Calculated properties

1. amorphous multicomponent oxide with In, Ga and Zn cations in a mole ratio of 2:1:1, In atom (bonded to 6 O at 2.05 to 2.45 Å), defect-free, melt-quenched sample 6: LAK on r²SCAN geometries (remark: such values missed their lab check, which had only other elements; a learned potential made the glass) ¹¹⁵In NMR quadrupolar coupling parameter C_Q -254 MHz
2. amorphous multicomponent oxide with In, Ga and Zn cations in a mole ratio of 10:1:1, In atom (bonded to 6 O; 2.88 Å from the defect) at interstitial H (charge +1; as a hydroxyl; nearest metals In at 2.7 Å, In at 2.7 Å, In at 2.8 Å, In at 2.8 Å and In at 2.9 Å): r²SCAN (remark: such values missed their lab check, which had only other elements; a learned potential made the glass) ¹¹⁵In NMR quadrupolar coupling parameter C_Q -283 MHz, η (EFG) 0.56
3. amorphous InZnO_x (In/Zn = 1/1), In atom (bonded to 6 O; to 5 O without the defect; 2.74 Å from the defect) at interstitial H (charge -1; as a hydroxyl; nearest metals In at 2.7 Å, In at 2.7 Å, In at 2.9 Å, In at 3.1 Å and Zn at 3.1 Å): HSE06 on r²SCAN geometries (remark: such values missed their lab check, which had only other elements; a learned potential made the glass; it may ionize in a larger cell; metals trap two of the electrons, and in HSE06 such forms are almost never as stable as charge +1; includes a lasting rearrangement of the glass) ¹¹⁵In NMR quadrupolar coupling parameter C_Q -326 MHz
4. a-InGaZnO4 cooled at a rate of 270 × 10¹² K/s, In atom (bonded to 5 O; to 4 O without the defect; 2.63 Å from the defect) at interstitial H (charge -1; as a hydroxyl; nearest metals Zn at 2.2 Å, Zn at 2.3 Å, In at 2.5 Å, In at 2.6 Å and In at 2.7 Å): HSE06 on r²SCAN geometries (remark: such values missed their lab check, which had only other elements; a learned potential made the glass; metals trap two of the electrons, and in HSE06 such forms are almost never as stable as charge +1; includes a lasting rearrangement of the glass) ¹¹⁵In NMR quadrupolar coupling parameter C_Q 284 MHz
5. amorphous InGaO_x (In/Ga = 1/1), In atom (with a share of the trapped electrons; neighbours O at 2.15 and 2.26 Å; nearest metal Ga at 2.87 Å; 3.63 Å from the defect) at an O vacancy holding one H (charge -1; as H on metal; the missing O was bonded to 3 In; nearest metals In at 1.6 Å, In at 2.1 Å, Ga at 3.1 Å, In at 3.5 Å and In at 3.6 Å): r²SCAN (remark: such values missed their lab check, which had only other elements; a learned potential made the glass; it may ionize in a larger cell; metals trap two of the electrons, and in HSE06 such forms are almost never as stable as charge +1) ¹¹⁵In NMR quadrupolar coupling parameter C_Q -391 MHz, η (EFG) 0.68
6. amorphous In2O3 (a-In2O3), In atom (bonded to 6 O; 2.53 Å from the defect) at an O vacancy holding two H (charge +2; as one H on metal and a hydroxyl; the missing O was bonded to 4 In; nearest metals In at 2.0 Å, In at 2.1 Å, In at 2.7 Å, In at 2.8 Å and In at 3.8 Å): LAK on r²SCAN geometries (remark: such values missed their lab check, which had only other elements; a learned potential made the glass) ¹¹⁵In NMR quadrupolar coupling parameter C_Q 211 MHz
7. amorphous multicomponent oxide with In, Ga and Zn cations in a mole ratio of 4:1:1, In atom (bonded to 6 O; 2.48 Å from the defect) at interstitial H (charge -1; as H on metal; nearest metals Zn at 1.7 Å, In at 2.3 Å, In at 2.4 Å, In at 2.5 Å and In at 3.0 Å): LAK on r²SCAN geometries (remark: such values missed their lab check, which had only other elements; a learned potential made the glass; usually not the lowest form at this charge; includes a lasting rearrangement of the glass) ¹¹⁵In NMR quadrupolar coupling parameter C_Q 193 MHz
8. amorphous multicomponent oxide with In, Ga and Zn cations in a mole ratio of 2:1:2, In atom (bonded to 6 O; 2.73 Å from the defect) at interstitial H (charge +1; as a hydroxyl; nearest metals In at 2.6 Å, Zn at 2.7 Å, In at 2.7 Å, In at 2.7 Å and In at 2.8 Å): LAK on r²SCAN geometries (remark: such values missed their lab check, which had only other elements; a learned potential made the glass) ¹¹⁵In NMR quadrupolar coupling parameter C_Q -137 MHz
9. amorphous In-Ga-Zn oxide (In:Ga:Zn = 4:2:3), In atom (bonded to 4 O; 3.91 Å from the defect) at interstitial H (charge -1; as a hydroxyl; nearest metals Zn at 2.4 Å, Zn at 2.6 Å, Ga at 2.7 Å, In at 2.8 Å and In at 2.8 Å): HSE06 on r²SCAN geometries (remark: such values missed their lab check, which had only other elements; a learned potential made the glass; metals trap two of the electrons, and in HSE06 such forms are almost never as stable as charge +1) ¹¹⁵In NMR quadrupolar coupling parameter C_Q -315 MHz
10. amorphous InGaO_x (In/Ga = 1/5), In atom (with a share of the trapped electrons; neighbours O at 2.23, 2.43, 2.44 and 2.44 Å; nearest metal Ga at 3.04 Å; 2.01 Å from the defect) at an O vacancy holding one H (charge -1; as H on metal; the missing O was bonded to 1 In and 2 Ga; nearest metals Ga at 1.9 Å, In at 2.0 Å, Ga at 2.4 Å, Ga at 3.4 Å and Ga at 3.6 Å): LAK on r²SCAN geometries (remark: such values missed their lab check, which had only other elements; a learned potential made the glass; metals trap two of the electrons, and in HSE06 such forms are almost never as stable as charge +1) ¹¹⁵In NMR quadrupolar coupling parameter C_Q -312 MHz, η (EFG) 0.45
11. amorphous InZnO_x (In/Zn = 5/1), In atom (with a share of the trapped electrons; neighbours O at 2.09, 2.13, 2.24, 2.30 and 2.48 Å; nearest metal In at 2.82 Å; 5.06 Å from the defect) at interstitial H (charge -1; as a hydroxyl; nearest metals In at 2.4 Å, In at 2.6 Å, In at 2.6 Å, In at 2.9 Å and In at 3.0 Å): r²SCAN (remark: such values missed their lab check, which had only other elements; a learned potential made the glass; it may ionize in a larger cell; metals trap two of the electrons, and in HSE06 such forms are almost never as stable as charge +1; includes a lasting rearrangement of the glass) ¹¹⁵In NMR quadrupolar coupling parameter C_Q 259 MHz, η (EFG) 0.72
12. amorphous In-Ga-Zn oxide (In:Ga:Zn = 3:1:1), In atom (bonded to 6 O; to 5 O without the defect; 3.78 Å from the defect) at an O vacancy (charge +2; the missing O was bonded to 2 In, 1 Ga and 1 Zn; nearest metals Zn at 2.1 Å, In at 2.4 Å, Ga at 2.5 Å, In at 2.7 Å and Zn at 3.3 Å): r²SCAN (remark: such values missed their lab check, which had only other elements; a learned potential made the glass; includes a lasting rearrangement of the glass) ¹¹⁵In NMR quadrupolar coupling parameter C_Q 100 MHz, η (EFG) 0.10
13. amorphous multicomponent oxide with In, Ga and Zn cations in a mole ratio of 2:2:1, In atom (bonded to 5 O at 2.05 to 2.27 Å), defect-free, melt-quenched sample 6: r²SCAN (remark: such values missed their lab check, which had only other elements; a learned potential made the glass; the sign means little, as η is near 1) ¹¹⁵In NMR quadrupolar coupling parameter C_Q -157 MHz, η (EFG) 0.95
14. amorphous multicomponent oxide with In, Ga and Zn cations in a mole ratio of 1:1:4, In atom (bonded to 6 O; 3.50 Å from the defect) at an O vacancy (charge +2; the missing O was bonded to 1 In, 1 Ga and 1 Zn; nearest metals In at 2.3 Å, Zn at 2.5 Å, Ga at 2.7 Å, In at 3.4 Å and In at 3.5 Å): r²SCAN (remark: such values missed their lab check, which had only other elements; a learned potential made the glass) ¹¹⁵In NMR quadrupolar coupling parameter C_Q 105 MHz, η (EFG) 0.41
15. amorphous In-Ga-Zn oxide (In:Ga:Zn = 1:2:1), In atom (bonded to 6 O at 2.06 to 2.61 Å), defect-free, quenched sample 4: r²SCAN with semicore states (remark: such values missed their lab check, which had only other elements; a learned potential made the glass) ¹¹⁵In NMR quadrupolar coupling parameter C_Q -223 MHz
16. amorphous InGaO_x (In/Ga = 3/1), In atom (bonded to 5 O; to 6 O without the defect; 2.41 Å from the defect) at an O vacancy (charge +2; the missing O was bonded to 3 In and 1 Ga; nearest metals In at 2.4 Å, In at 2.4 Å, In at 2.7 Å, Ga at 3.0 Å and Ga at 3.5 Å): HSE06 on r²SCAN geometries (remark: such values missed their lab check, which had only other elements; a learned potential made the glass; includes a lasting rearrangement of the glass) ¹¹⁵In NMR quadrupolar coupling parameter C_Q -260 MHz
17. amorphous multicomponent oxide with In, Ga and Zn cations in a mole ratio of 5:1:6, In atom (bonded to 6 O; to 5 O without the defect; 3.35 Å from the defect) at an O vacancy (charge +2; the missing O was bonded to 2 In and 1 Zn; nearest metals Zn at 2.1 Å, In at 2.4 Å, In at 2.4 Å, Zn at 3.0 Å and In at 3.3 Å): r²SCAN (remark: such values missed their lab check, which had only other elements; a learned potential made the glass; includes a lasting rearrangement of the glass) ¹¹⁵In NMR quadrupolar coupling parameter C_Q 62 MHz, η (EFG) 0.33
18. amorphous InZnO_x (In/Zn = 2/1), In atom (bonded to 4 O and 1 H; to 5 O without the defect; 2.17 Å from the defect) at an O vacancy holding one H (charge +1; as H on metal; the missing O was bonded to 4 In; nearest metals In at 2.1 Å, In at 2.2 Å, In at 2.6 Å, In at 3.0 Å and In at 3.5 Å): HSE06 on r²SCAN geometries (remark: such values missed their lab check, which had only other elements; a learned potential made the glass) ¹¹⁵In NMR quadrupolar coupling parameter C_Q 159 MHz
19. amorphous multicomponent oxide with In, Ga and Zn cations in a mole ratio of 3:1:2, In atom (bonded to 6 O; 3.53 Å from the defect) at interstitial H (charge -1; as H on metal; nearest metals Zn at 1.7 Å, In at 1.9 Å, In at 2.8 Å, Zn at 3.0 Å and Zn at 3.2 Å): HSE06 on r²SCAN geometries (remark: such values missed their lab check, which had only other elements; a learned potential made the glass; usually not the lowest form at this charge; includes a lasting rearrangement of the glass) ¹¹⁵In NMR quadrupolar coupling parameter C_Q 90 MHz